Computed values

With DFT (r2SCAN), we obtain for triclinic TaLu3O7 (P-1, triclinic) an average volume of lutetium atoms by Bader partitioning of 11.9 Å3, an average volume of tantalum atoms by Bader partitioning of 8.9 Å3 and an average volume of oxygen atoms by Bader partitioning of 13.6 Å3.

Calculations on HfNbB3 (Cmcm) with DFT (r2SCAN) yield a C_abs/V of a small sphere in water (400–700 nm) of 13 μm²/μm³ and a C_abs/V of a small sphere in water (700–1350 nm) of 5.0 μm²/μm³.

Calculations on trigonal Zn2PuP2 (P-3m1, trigonal) with DFT (r2SCAN) yield a solar-weighted absorptance of an optically thick sample of 60 %, a visible light transmittance of a 10 nm film of 41 %, a spectral width of the hyperbolic regime of 0.00 eV and a mean ε2 over 800–2500 nm (interband only, no Drude term) of 18.

Calculations on orthorhombic ordered InAs0.75P0.25 (Pmm2, orthorhombic) with r²SCAN+rVV10 yield an electric field gradient Vzz at P of 0.53 ×10²¹ V/m² and a (Vxx − Vyy)/Vzz at the P site of 0.72.